Simulation summary

When orthorhombic MgSc2Te4 (Ama2, No. 40) is calculated with DFT (PBEsol), the bulk modulus B is 18 GPa.

We ran MACE-MPA-0 (machine-learned potential) on tetragonal UPt2In (I4/mmm, No. 139) and found that its bulk modulus B is 124 GPa.

We ran PET-OMat-S (machine-learned potential) on ScVB2O6 (R-3) and found that its bulk modulus B is 167 GPa.

When Ba2RuZnO6 (I4/mmm) (on the lattice of Sr2RuZnO6) is calculated with r2SCAN meta-GGA, the bulk modulus B is 196 GPa.